## MgZrWN4 in P-1, no spin
DFT (r2SCAN) results
D$_{calc}$: 6.80 g/cm3
atomisation energy per atom: 5.96 eV atom⁻¹